Q: What does hybrid DFT (HSE06) give for Cs3TaS2Se2 (Fmm2)?
A: The theoretical minimum direct band gap is 3.411 eV.

Q: What does DFT-LDA give for CuC2N3 (Cmcm) (-1% biaxial strain in the (010) plane) (remark: doubtful: it relaxed to a cell whose proportions differ from the given one's by over 8%)?
A: The strain energy is 0.527 meV atom⁻¹ and the average in-plane stress (σ_xx + σ_yy)/2 (tensile > 0) is -0.629 GPa.